Task: estimate the PBEsol result for Sn₂BiSbSe₂S₃ [Cm, No. 8].
Answer: formation energy -0.34 eV/atom

Task: estimate the HSEsol result for Fe₂Pd₇ [Fmmm, No. 69].
Answer: theoretical band gap E_g 0.00 eV

Task: estimate the r2SCAN result for Co₂Pd₂Ni₃(112̄0) surface [R3m, No. 160] (5.1 Å thin film).
Answer: electron work function 4.48 eV

Q: What does PBEsol give for VGeSb(100) surface [P4/nmm, No. 129] (3.6 Å thin film)?
A: The theoretical band gap E_g is 0.00 eV.

Q: What does r2SCAN give for Pd₃Te₂(110) surface [Cmcm, No. 63] (7.4 Å thin film)?
A: The average nearest-neighbor distance is 2.615 angstrom, the z_max − z_min of the slab's atomic positions is 6.114 angstrom and the minimum interatomic distance is 2.562 angstrom.

Q: What does N12-SX give for RbNbCl₆(112̄0) surface [R3̄, No. 148] (9.4 Å thin film)?
A: The theoretical smallest direct gap is 3.699 eV.

Q: What does MACE-MPA-0 (machine-learned potential) give for VWGeSi₃ [Amm2, No. 38] (remark: without LO-TO splitting)?
A: The top zone-centre optical mode is 353 cm^-1.

Task: estimate the HSE06 result for L12 VPt₃(311) surface (7.0 Å thin film) (remark: doubtful: it includes the strain energy of another functional's geometry).
Answer: γ_surf 2.39 J m-2

Q: What does HSE06 give for La₂NiAl₄Ge₂(101) surface [I4/mmm, No. 139] (12.4 Å thin film)?
A: The near-Fermi-level density of states (DOS, window half-width ≈ 0.2 eV) is 0.268 states/eV per atom.

Q: What does PBEsol give for Ti2WMn3 [P4/mmm]?
A: The B_0 is 231 GPa.

Task: estimate the r2SCAN result for a (100)-cut slab of CaFeNiAs₂ (thickness of about 8 Å, with substitution of the outermost As by Sb).
Answer: total magnetic moment per atom 0.57 μB/atom

Task: estimate the HSEsol result for a neutral Y-on-Cu antisite in Y₃CuO [Cmcm, No. 63] (30-site supercell).
Answer: near-Fermi-level density of states (DOS, window half-width ≈ 0.4 eV) 0.604 states/eV per atom

Task: estimate the PBEsol result for Al₄BN₂As₃ [Cm, No. 8].
Answer: near-Fermi-level density of states (DOS, window half-width ≈ 0.4 eV) 0.154 states/eV per atom

Q: What does HSE06 give for the (001) surface of ScZrBi [P4/nmm] (7.9 Å film)?
A: The theoretical band gap E_g is 0.00 eV.

Task: estimate the r2SCAN+SOC result for the (101) surface of MoCuAl4 [P4/mmm] (10.1 Å film).
Answer: γ_surf 1.42 J m-2

Task: estimate the MS1 result for a (100)-oriented surface of magnesium tin nitride (MgSnN₂) [Pna2₁, No. 33] (14.8 Å thin film).
Answer: ionisation energy 4.74 eV

Q: What does HSE06 give for a substitutional Ca impurity at the Ba site (9-fold site) in Ba₃Hf₂O₇ [I4/mmm, No. 139] (sublattice concentration 1/6)?
A: The theoretical widest DOS gap near the Fermi level E_F is 5.201 eV and the theoretical gap between the highest occupied and lowest unoccupied levels is 5.201 eV.

Task: estimate the PBEsol result for a neutral Fe monovacancy (site 2 of 5) in Fe₇NiB₄ [Amm2, No. 38] (36-atom supercell, referenced to the pure elements).
Answer: ΔE_f 2.26 eV

Task: estimate the LDA result for GeSi₁₂C₃ [P1, No. 1].
Answer: near-Fermi-level density of states (DOS, window half-width ≈ 0.4 eV) 0.118 states/eV per atom

Q: What does PBEsol give for a substitutional Gd impurity at the Sc site in thortveitite-type scandium disilicate (sublattice concentration 1/8)?
A: The lattice constant a is 6.545 angstrom, the lattice constant b is 8.523 angstrom, the lattice parameter c is 4.688 angstrom, the avg. dopant–NN distance (6 neighbors) is 2.308 angstrom and the ΔV/V (per-atom volumes) is 1.418 %.

Q: What does HSEsol give for Ge₂Sb₂SeTe₄(010) surface [Cm, No. 8] (5.9 Å thin film)?
A: The electron affinity χ is 3.76 eV.

Task: estimate the LDA result for the (001) surface of Rb2MoO2S2 [C2/c] (12.7 Å film).
Answer: ionisation energy 5.87 eV

Task: estimate the r2SCAN+SOC result for a substitutional Pt impurity at the Ag site in Ni₃AgCu₂Sn₂ [P4̄m2, No. 115] (sublattice concentration 1/4).
Answer: near-Fermi-level density of states (DOS, window half-width ≈ 0.4 eV) 0.487 states/eV per atom

Task: estimate the PBEsol result for Cs₂AgAuBr₅Cl [Fmm2, No. 42].
Answer: average volume per atom 31.9 Å³/atom